DFT results

Within r²SCAN, ordered Cd₀.₂Hg₀.₈Te [I4̄, tetragonal] is found to have a formation energy per atom of -0.27 eV/atom.
Cd₂MgS₃ [Cmc2₁, orthorhombic] was studied in GGA-PBEsol, where its formation energy per atom equals -0.91 eV/atom.
Within r²SCAN, Rh₅V [Cmmm, orthorhombic] is found to have a formation energy per atom of -0.29 eV/atom.
Within LAK, HfTeSe₄ [P2/m, monoclinic] (remark: doubtful: it includes the strain energy of another functional's geometry) is found to have a formation energy per atom of -0.67 eV/atom.
Within HSE, HfZn3Ga3 [R-3m] is found to have a formation energy per atom of -0.21 eV/atom.
Within TM, ordered BaIn₂.₅Al₁.₅ [P4̄m2, tetragonal] (remark: doubtful: it includes the strain energy of another functional's geometry) is found to have a formation energy per atom of -0.30 eV/atom.
Ga₃P₂As [C2/m, monoclinic] was studied in r2SCAN+rVV10 (remark: doubtful: it includes the strain energy of another functional's geometry), where its formation energy per atom equals -0.33 eV/atom.
Within GGA-PBEsol, Sn₂Sr₆O [P3̄m1, trigonal] is found to have a formation energy per atom of -1.02 eV/atom.
AcLaTl2Se4 [P2/m] was studied in r²SCAN, where its formation energy per atom equals -1.66 eV/atom.
diarsenic trioxide (As₂O₃) [C2, monoclinic] was studied in RPA@r2SCAN (remark: doubtful: it includes the strain energy of another functional's geometry), where its formation energy per atom equals -1.33 eV/atom. Experiment gives As2O3 (phase not stated) a formation enthalpy of -154.1 kcal/mol (298 K).
SrBaNaO₆I [F4̄3m, cubic] was studied in GGA-PBEsol, where its formation energy per atom equals -1.77 eV/atom.
Within MACE-MPA-0 (machine-learned potential), a 2D form of CuAs₂Se [P3m1, trigonal] (1 monolayer) (remark: doubtful: it includes the strain energy of another functional's geometry) is found to have a formation energy per atom of 0.02 eV/atom.
NiCu₃Au₅ [Fmm2, orthorhombic] was studied in r²SCAN (remark: doubtful: it includes the strain energy of another functional's geometry), where its formation energy per atom equals 0.01 eV/atom.
Within HSE, MgSbSe₂I [C2/m, monoclinic] is found to have a formation energy per atom of -0.81 eV/atom.
Ni₄W₃NbGe₄ [Pm, monoclinic] was studied in GGA-PBEsol, where its formation energy per atom equals -0.22 eV/atom.
Within r2SCAN+D3(BJ)-ATM+SOC, YClBr₂ [C2/m, monoclinic] (remark: doubtful: it includes the strain energy of another functional's geometry) is found to have a formation energy per atom of -2.46 eV/atom.
Lu2GeTe [I-42d] was studied in GGA-PBEsol, where its formation energy per atom equals -0.47 eV/atom.
Within PET-OMat-S (machine-learned potential), Au₃Rb₂CsSbAs [R3m, rhombohedral] is found to have a formation energy per atom of -0.51 eV/atom.
Within r²SCAN, PbFe₂Sr₂BaO₉ [P3̄m1, trigonal] is found to have a formation energy per atom of -2.11 eV/atom.
Within MS-B86bl, MoNbN₂ [P6₃/mmc, hexagonal] (remark: doubtful: it includes the strain energy of another functional's geometry) is found to have a formation energy per atom of -0.63 eV/atom.
Ni₅Ti₃ [Amm2, orthorhombic] was studied in DFT-LDA (remark: doubtful: it includes the strain energy of another functional's geometry), where its formation energy per atom equals -0.40 eV/atom.
Within DFT-LDA, RhW [P4/mmm, tetragonal] (remark: doubtful: it includes the strain energy of another functional's geometry) is found to have a formation energy per atom of -0.18 eV/atom.
Within SCAN+rVV10, Ti2RhC [R-3m] (remark: doubtful: it includes the strain energy of another functional's geometry) is found to have a formation energy per atom of -0.86 eV/atom.
Pt₅Co [Cmmm, orthorhombic] was studied in r²SCAN, where its formation energy per atom equals -0.11 eV/atom.
Within MACE-MPA-0 (machine-learned potential), BiKSe₂ [R3m, rhombohedral] is found to have a formation energy per atom of -0.80 eV/atom.
Within DFT-LDA, ZrTiAs2 [P-3m1] (remark: doubtful: it includes the strain energy of another functional's geometry) is found to have a formation energy per atom of -1.15 eV/atom.
A 2D form of SnHfS₄ [P2₁/m, monoclinic] (1 monolayer) was studied in rev-vdW-DF2, where its formation energy per atom equals -1.02 eV/atom.
CdZn3Se2Te2 [P3m1] was studied in rMS-RPBEl (remark: doubtful: it includes the strain energy of another functional's geometry), where its formation energy per atom equals -0.46 eV/atom.
Within HSE, Al₂ZnCu₃ [Imma, orthorhombic] (remark: doubtful: it includes the strain energy of another functional's geometry) is found to have a formation energy per atom of -0.18 eV/atom.
Within r²SCAN, Pd2ZnIn2 [P4/mbm] is found to have a formation energy per atom of -0.46 eV/atom.
ordered HgAl₃.₅In₀.₅Sb₄Te [Pm, monoclinic] was studied in PET-OMAD-S (machine-learned potential), where its formation energy per atom equals -0.12 eV/atom.
Within GGA-PBEsol, AuAgCs₂Br₂Cl₄ [Fmmm, orthorhombic] is found to have a formation energy per atom of -1.12 eV/atom.